Pd12AuGe3 [P4/mmm], on the lattice of Pd12AuSn3 by GGA-PBEsol → R(589 nm) 65.80 %, n at 589 nm 3.126, imaginary refractive index (589 nm) 4.420, n at 193 nm 1.221, imaginary refractive index (193 nm) 1.729
SnIn2Se2Te2 [I-4m2] by PET-OMat-S (machine-learned potential) → minimum optical phonon frequency ω_min at the Γ point (imaginary modes negative) -94.98 cm-1